Calculated properties

DFT (PBEsol) run on Si at the Σ7 (321)[-111] symmetric tilt grain boundary in fcc Rh, 1.23 solute atoms per nm² (remark: the same calculation in r2SCAN missed its lab check) finished: min. E_seg, E(most stable segregation site) − E(most stable site in bulk Rh) = -0.90 eV